Calculated properties

DFT (LDA) run on trigonal Ag8CuIn3 [P3m1], neutral Ag(Cu) center, 48-site supercell, all Δμ = 0 relative to the elemental phases (remark: doubtful: it includes the strain energy of another functional's geometry) finished: defect formation energy = -0.93 eV
hybrid DFT (HSE06) run on monoclinic Sr6Se2TeS3 [Cm] finished: density = 4.161 g/cm³, mean distance to the nearest neighbour = 3.068 Å, lattice constant a = 22.87 Å, lattice constant b = 4.398 Å, lattice constant c = 7.640 Å, β of the conventional cell = 109.5 °
TM run on cubic Ti6In2Se [Fm-3m] finished: volume = 18.6 Å³/atom
DFT (r2SCAN) run on triclinic ZnCuMo2O8 [P-1] finished: onset of strong absorption (10 per μm) = 2.884 eV, reflectance at 589 nm = 23.07 %, refractive index at 589 nm = 2.838, extinction coefficient at 589 nm = 0.161, refractive index at 193 nm = 1.973, extinction coefficient at 193 nm = 0.950